Simulation summary

Calculations on the reaction Co(iPr-amd)2 → C16H33CoN4* + H* (by C-H scission, with the H going to the surface's N; Co(iPr-amd)2 = bis(N,N'-diisopropylacetamidinato)cobalt) on bare TiN(100) (1.78 nm² cell) with rev-vdW-DF2//r2SCAN+rVV10 (remark: r2SCAN+rVV10 missed its lab check on barriers) yield a saddle-point energy relative to the isolated reactants of -1.75 eV. With r2SCAN+rVV10, we obtain for the reaction Hf(NMe2)4 → C8H23HfN4* + H* (by C-H scission; Hf(NMe2)4 = tetrakis(dimethylamido)hafnium) at a full inhibitor layer of aniline (bound by aniline → C6H6N* + ½ H2; 3.3 per nm²) on bare (10-10) face of ruthenium (A = 0.92 nm² per cell) (remark: not checked against measurements; an unconfirmed saddle; r2SCAN+rVV10's magnetism here may be an artefact; the inhibitors move aside, over an unknown barrier) a saddle-point energy relative to the isolated reactants of 0.83 eV and an inhibitor-induced shift in transition-state energy (inhibited minus uninhibited surface, each at its best site) of 5.17 eV. Calculations on the reaction Si2Cl6 → Si(SiCl3)Cl2* + Cl* at a full inhibitor layer of butanethiol (bound by BuSH → C4H9S* + ½ H2; 6.1 per nm²) on bare (110) face of tungsten (A = 1.48 nm² per cell) with r2SCAN+rVV10 (remark: not checked against measurements; from a constrained structure, not a true saddle; the inhibitors move aside, over an unknown barrier) yield a saddle-point energy relative to the isolated reactants of 2.61 eV, an activation barrier from the adsorbed state of 2.94 eV and an inhibitor-induced shift in transition-state energy (inhibited minus uninhibited surface, each at its best site) of 3.36 eV. Calculations on the reaction Ru(PhEt)* + H2 → Ru(H2)* + PhEt (with the co-reactant's H-H bond parted) on AlN(0001), with NH2 on three in four of the top Al atoms and NH3 on the rest, carrying the product of Ru(PhEt)(Et-chd) → Ru(PhEt)* + Et-chd (A = 1.00 nm² per cell) with HSE06-D3(BJ)//r2SCAN+rVV10 (remark: not checked against measurements; a higher saddle may lie on the way; a lower path may exist; the polar slab has an unscreened field; the precursor's own reaction is doubtful) yield a saddle-point energy relative to the isolated reactants of 0.79 eV. With rev-vdW-DF2//r2SCAN+rVV10, we obtain for the reaction [C6H6N]* + SiH2(NEt2)2 → NEt2* + [C6H6N]SiH2(NEt2) (SiH2(NEt2)2 = bis(diethylamino)silane) at a full inhibitor layer of aniline (bound by aniline → C6H6N* + ½ H2; 5.4 per nm²) on bare (111) face of copper (A = 1.48 nm² per cell) (remark: not checked against measurements; a higher saddle may lie on the way; a surface atom is drawn up, over an unknown barrier; an unconfirmed saddle; the top may be a constrained point on the way into the layer) a saddle-point energy relative to the isolated reactants of 2.08 eV and an activation barrier from the adsorbed state of 2.58 eV. Calculations on the reaction [C8H17O3P]H* + Hf(NMe2)4 → [C8H17O3P]Hf(NMe2)3* + HNMe2 (Hf(NMe2)4 = tetrakis(dimethylamido)hafnium) at a full inhibitor layer of octylphosphonic acid (bound by OctPO3H2 + OH* → PC8H17O3* + H* + H2O; 5.0 per nm²), less one molecule per cell, on a-HfO$_2$ slab with 6.7 surface OH per nm² (A = 1.19 nm² per cell) with optB88-vdW//r2SCAN+rVV10 (remark: not checked against measurements; from a constrained structure, not a true saddle; one patch of a glass that a learned potential made; the reference layer relaxed to a lower form) yield a saddle-point energy relative to the isolated reactants of 3.58 eV and an activation barrier from the adsorbed state of 4.64 eV. Calculations on the reaction Ru(EtCp)2 → RuC14H17* + H* (Ru(EtCp)2 = bis(ethylcyclopentadienyl)ruthenium) at a full inhibitor layer of aniline (bound by aniline → C6H6N* + H*; 1.4 per nm²) on SiO$_2$ (amorphous, dried, strained exposed Si, 1.4 free OH/nm²) (A = 1.45 nm² per cell) with rev-vdW-DF2//r2SCAN+rVV10 (remark: not checked against measurements; one patch of a glass that a learned potential made; the slab has a lower form) yield a saddle-point energy relative to the isolated reactants of 1.37 eV, an activation barrier from the adsorbed state of 2.22 eV and a reaction energy to the adsorbed products, relative to the separated reactants of 0.43 eV. Calculations on the reaction O-H* + Hf(NMe2)4 → O-Hf(NMe2)3* + HNMe2 (Hf(NMe2)4 = tetrakis(dimethylamido)hafnium) at a full inhibitor layer of bis(dimethylamino)dimethylsilane (bound by SiMe2(NMe2)2 + H* → SiC4H12N* + C2H7N; 1.9 per nm²) on Ru(0001) surface covered by disordered RuO$_2$ with 3.8 OH/nm² (Ru native-oxide model) (A = 1.57 nm² per cell) with rev-vdW-DF2//r2SCAN+rVV10 (remark: not checked against measurements; its electronic state is in doubt; one patch of a glass that a learned potential made; the top may be a constrained point on the way into the layer) yield a saddle-point energy relative to the isolated reactants of 0.23 eV and an inhibitor-induced shift in transition-state energy (inhibited minus uninhibited surface, each at its best site) of 3.02 eV.